Ti2O(PO4)2 (P-1) | r2SCAN | elastic constant (C11): 111 GPa | elastic constant (C12): 25.0 GPa | elastic constant (C13): 28.6 GPa | elastic constant (C22): 34.0 GPa | elastic constant (C23): 25.8 GPa | elastic constant (C33): 89.5 GPa